compound & symmetry & case & functional & remark & result \\
\hline
B1 Ge1 Nb2 & P6_3/mmc, hexagonal & Ga atom occupying a Ge lattice site (Ga_Ge), 1 in every 8 substituted & AM05 & - & mean density of states in a window of roughly ±0.4 eV centred on E_F 0.444 states/eV per atom \\
Ge1 La1 Ni1 & P4/nmm, tetragonal & neutral interstitial La (La_i), calculated in a cell of 24 atoms & PBEsol & - & mean density of states in a window of roughly ±0.4 eV centred on E_F 0.756 states/eV per atom \\
Gd1 Ni7 O12 & Im-3, cubic & Ge atom occupying a Ni lattice site (Ge_Ni) (6-fold site), 1 in every 14 substituted & BEEF-vdW & - & mean density of states in a window of roughly ±0.4 eV centred on E_F 0.570 states/eV per atom; degree of spin polarisation around E_F -17.96 %; net μ_spin per cell 20.63 μB; largest local spin magnetic moment μ_spin 6.748 μB \\
Rh & Fm-3m & - & vdW-DF-C09 & - & mean density of states in a window of roughly ±0.4 eV centred on E_F 1.420 states/eV per atom \\
hexagonal molybdenum monophosphide & - & Ru atom occupying a Mo lattice site (Ru_Mo), 1 in every 27 substituted & r2SCAN+SOC & - & mean density of states in a window of roughly ±0.4 eV centred on E_F 0.380 states/eV per atom \\
Co1 Ru1 Si2 Ti2 & Pmn2_1, orthorhombic & - & r2SCAN+rVV10 & - & mean density of states in a window of roughly ±0.4 eV centred on E_F 0.624 states/eV per atom \\
C3 Sc2 W2 & P-1, triclinic & Ta atom occupying a W lattice site (Ta_W), 1 in every 10 substituted & r2SCAN+SOC & - & mean density of states in a window of roughly ±0.4 eV centred on E_F 0.312 states/eV per atom \\
Au3 Ga4 Mg1 Sr2 & P-4m2, tetragonal & neutral vacant Au site (Va_Au) (5-fold site), calculated in a cell of 30 atoms & r2SCAN & - & mean density of states in a window of roughly ±0.4 eV centred on E_F 0.449 states/eV per atom \\
ordered ZrCuGe0.5Si0.5P & P-4m2, tetragonal & Na atom occupying a Zr lattice site (Na_Zr), 1 in every 8 substituted & PBEsol & - & mean density of states in a window of roughly ±0.4 eV centred on E_F 0.242 states/eV per atom \\
Al5 Cu7 Zr1 & Cm, monoclinic & Cd atom occupying an Al lattice site (Cd_Al) (next to 5 Al, 8 Cu and 1 Zr), 1 in every 10 substituted & LDA & - & mean density of states in a window of roughly ±0.4 eV centred on E_F 0.315 states/eV per atom \\
ordered Pt2AgSe3.75S0.25 & Pm, monoclinic & - & optB86b-vdW & - & mean density of states in a window of roughly ±0.4 eV centred on E_F 0.451 states/eV per atom \\
In2 La2 O1 Sc2 & I4/mmm, tetragonal & Ge atom occupying an In lattice site (Ge_In), 1 in every 10 substituted & HSE06 & - & mean density of states in a window of roughly ±0.4 eV centred on E_F 0.482 states/eV per atom \\
Mo1 Ru5 Ta1 W1 & Cm, monoclinic & - & HSE06 & - & mean density of states in a window of roughly ±0.4 eV centred on E_F 0.575 states/eV per atom; formation energy referenced to the Fmm2 phases of WMo2Ru5 and WTa2Ru5 -2.230 meV/atom \\
W3ReS2Se6 & Pm & - & vdW-DF3-opt1 & doubtful: the cell's symmetry or starting geometry may have kept it from a lower structure & mean density of states in a window of roughly ±0.4 eV centred on E_F 0.205 states/eV per atom \\
delafossite PdCoO2 & - & - & optB88-vdW & - & mean density of states in a window of roughly ±0.4 eV centred on E_F 0.257 states/eV per atom \\
Ba1 Ca2 Ga2 Zn2 & R-3m, rhombohedral & - & r2SCAN & - & mean density of states in a window of roughly ±0.4 eV centred on E_F 0.434 states/eV per atom \\
1T-tantalum(IV) sulfide & - & Zn atom occupying a Ta lattice site (Zn_Ta), Zn doping level: 5.56% & LDA & doubtful: the cells may differ in a second way, such as a distortion that only some of them made, so their differences needn't come from the stated change & mean density of states in a window of roughly ±0.4 eV centred on E_F 0.422 states/eV per atom \\
B4 Co4 Fe3 Ni1 & Cm, monoclinic & Ru atom occupying a Fe lattice site (Ru_Fe) (next to 4 B, 5 Co, 3 Fe and 3 Ni), 1 in every 9 substituted & HSE06 & doubtful: the cell isn't fully relaxed & mean density of states in a window of roughly ±0.4 eV centred on E_F 0.231 states/eV per atom; degree of spin polarisation around E_F -3.83 %; net μ_spin per cell 46.02 μB; largest local spin magnetic moment μ_spin 3.237 μB \\
Ge7 Si2 Sn5 & R3m, rhombohedral & neutral interstitial H (H_i), calculated in a cell of 42 atoms & r2SCAN+D3(BJ)-ATM & - & mean density of states in a window of roughly ±0.4 eV centred on E_F 0.127 states/eV per atom \\
HfTi3C2 & P63/mmc & neutral H interstitial, 48-atom cell & r2SCAN+SOC & - & mean density of states in a window of roughly ±0.4 eV centred on E_F 0.584 states/eV per atom \\
C1 Pd2 V2 & R-3m, rhombohedral & neutral interstitial B (B_i), calculated in a cell of 35 atoms & HSE06 & - & mean density of states in a window of roughly ±0.4 eV centred on E_F 0.605 states/eV per atom \\
rhombohedral trinickel carbide & - & Si atom occupying a C lattice site (Si_C), 1 in every 8 substituted & r2SCAN+rVV10 & - & mean density of states in a window of roughly ±0.4 eV centred on E_F 0.566 states/eV per atom \\
Ga3 In3 P2 Sb4 & Cm, monoclinic & - & HSE06 & - & mean density of states in a window of roughly ±0.4 eV centred on E_F 0.045 states/eV per atom \\
Ga3 Rh1 Si2 Y3 & P31m, trigonal & - & vdW-DF3-opt1 & - & mean density of states in a window of roughly ±0.4 eV centred on E_F 0.330 states/eV per atom \\
CaScZn4 & F-43m & Hf substituting for Sc, 1 in 4 & LDA & - & mean density of states in a window of roughly ±0.4 eV centred on E_F 0.617 states/eV per atom \\
Al1 Ba1 O8 P2 & P-3m1, trigonal & - & AM05 & - & mean density of states in a window of roughly ±0.4 eV centred on E_F 0.505 states/eV per atom \\
ordered NbWSe3.5Te0.5 & P1, triclinic & I atom occupying a Se lattice site (I_Se) (site 3 of 7), 1 in every 14 substituted & mTASK & - & mean density of states in a window of roughly ±0.4 eV centred on E_F 0.335 states/eV per atom \\
PdGa4Al & I4/mcm & - & mBEEF & doubtful & mean density of states in a window of roughly ±0.4 eV centred on E_F 0.252 states/eV per atom \\
PtAuGa2 & P-3m1 & Si substituting for Ga, 5.56% Si & WC & - & mean density of states in a window of roughly ±0.4 eV centred on E_F 0.375 states/eV per atom \\
Ag1 Al3 Sc4 & Pmmm, orthorhombic & La atom occupying a Sc lattice site (La_Sc) (next to 8 Al), 1 in every 16 substituted & r2SCAN & - & mean density of states in a window of roughly ±0.4 eV centred on E_F 0.634 states/eV per atom \\
Cu9 Ge1 Zn2 & P4/mmm, tetragonal & neutral Ge on the Cu site (Ge_Cu) (site 3 of 4), calculated in a cell of 48 atoms & r2SCAN & - & mean density of states in a window of roughly ±0.4 eV centred on E_F 0.268 states/eV per atom \\
Mn3Al10 & P63/mmc & Ag substituting for Mn, 1 in 6 & r2SCAN & - & mean density of states in a window of roughly ±0.4 eV centred on E_F 0.373 states/eV per atom; degree of spin polarisation around E_F -14.82 %; net μ_spin per cell 8.897 μB; largest local spin magnetic moment μ_spin 2.240 μB \\